Simulation summary

Formula	Case	Theory	Remark	Minimum Ti–N bond length [angstrom]	Maximum Ti–N bond length [angstrom]	r(Ti_surf–O_ads) [angstrom]
bare, unpassivated (100) TiN	surface Ti atom (bonded to 5 N, and to O of the adsorbate; 0.1 Å below the adsorbate-free surface's top heavy atom; one of 4 alike) beside the adsorbed product of the step W(CO)6 → W(CO)5* + CO*, at a coverage of 0.86/nm²	r2SCAN+rVV10	the program warned about the relaxation's electronic state; the product may have lower forms	2.07	2.13	2.21